crystal; space group; system; method; result
RbNiPu2Se4 (rubidium nickel plutonium selenide); Cmcm; -; r2SCAN+rVV10; "magnitude of e²qQ/h at the Ni site 10.7 MHz; highest Ni NQR frequency 5.54 MHz"
Pd5InSi (palladium indium silicide); P4/mmm; -; r2SCAN; "Si 3p orbital occupancy per atom 2.7; occupied Si 3p band centre relative to E_F -4.07 eV"
Li15Ge4 (lithium germanide); I-43d; -; r2SCAN; atomic volume 16.0 A^3/atom
intermetallic Y2TaIr3; P6_3/mmc; 193Ir Mössbauer spectroscopy; r2SCAN; Ir isomer shift relative to Ir metal 1.24 mm/s
RbHgInBr4 (rubidium mercury indium bromide); C2/m; -; r2SCAN+rVV10; "mean Bader basin volume V_Bader of Rb 30.6 Å^3; mean Bader basin volume V_Bader of Hg 43.0 Å^3; mean Bader basin volume V_Bader of In 19.3 Å^3; mean Bader basin volume V_Bader of Br 41.9 Å^3"
intermetallic Sr3Cu8Zn3; Immm; -; r2SCAN; "Cu–Cu nearest-neighbor distance 2.47 Å; closest Cu–Zn contact distance 2.47 Å; closest Sr–Cu contact distance 2.93 Å"
intermetallic Mg3MnPt4; Pmma; -; r2SCAN; "closest Mg–Pt contact distance 2.70 Å; closest Mn–Pt contact distance 2.71 Å"
Y3Rh2PtIn3; P-62m; -; r2SCAN; "principal component of the electric field gradient at the yttrium site -2.51 ×10²¹ V/m²; asymmetry parameter η of the Y EFG tensor 0.27; principal component of the electric field gradient at the rhodium site 12.0 ×10²¹ V/m²; asymmetry parameter η of the Rh EFG tensor 0.00; principal component of the electric field gradient at the indium site 2.75 ×10²¹ V/m²; asymmetry parameter η of the In EFG tensor 0.28"